Calculated properties

Zn2SnO4 (P4122):Zr_Sn 25%, 3.1×10²¹ cm⁻³, periodically repeated neutral dopants, lattice constants fixed at the undoped r2SCAN values, no SOC by LAK on r2SCAN geometries (remark: not checked against measurements) → mean energy of the Zr d level in the conduction band relative to the VBM 5.33 eV, lowest energy of the zirconium d level in the conduction band, referenced to the top of the valence band 4.60 eV, top of the Zr-derived d level resonant in the conduction band, referenced to E_v 5.87 eV, fractional occupation of the Zr d level in the conduction band 0.0 %, percentage zirconium character of the resonant Zr d level in the conduction band 67 %